Computed values

Calculations on Lu substituting for Sn in A15 Mo3Sn (Pm-3n) (1 in 8) with r²SCAN yield a density of states within about 0.4 eV of the Fermi level of 0.555 states/eV per atom.
Calculations on Hf3Mn2Ag (P4/mmm, tetragonal) with GGA-PBEsol yield a density of states within about 0.4 eV of the Fermi level of 0.864 states/eV per atom.